Crystal	Space group	Case	Functional	Remark	Result
silica	Ima2	N-for-O substitution (site 3 of 3), doped with 12.5% nitrogen	PW91	-	net spin moment of the cell 1 μB; largest spin moment on one atom 0.706 μB
silver iodide	I-4m2	Te-for-I substitution, (001)-oriented, in-plane biaxial strain of +3%, 1 of 16 sites doped	PBE	doubtful	net spin moment of the cell 0.353 μB; largest spin moment on one atom 0.055 μB
rhombohedral cadmium titanate	-	N-for-O substitution, doped with 16.7% nitrogen	PBE	-	net spin moment of the cell 1 μB; largest spin moment on one atom 0.251 μB
skutterudite iridium triantimonide	-	Ru-for-Ir substitution, 1/8 substitution	HSEsol	doubtful	net spin moment of the cell 1 μB
CsAuO (cesium gold oxide)	I4/mmm	F-for-O substitution, doped with 8.33% fluorine	r²SCAN	-	net spin moment of the cell 1 μB; largest spin moment on one atom 0.156 μB
Al3Ga3As5Sb	P3m1	neutral Al self-interstitial, calculated in a cell of 36 atoms	PBE+D3(BJ)	doubtful	net spin moment of the cell 0.372 μB; largest spin moment on one atom 0.017 μB
β-InSe	P63/mmc	Cd substituting for In, under -4.5% of biaxial strain in the (0001) plane, 1 in 16	HSE03	doubtful	net spin moment of the cell 0.500 μB; largest spin moment on one atom 0.035 μB
ordered Cd0.25Zn0.75Te	P3m1	neutral vacant Zn site (site 2 of 3), calculated in a cell of 32 atoms	PBEsol	doubtful	net spin moment of the cell 0.130 μB; largest spin moment on one atom 0.017 μB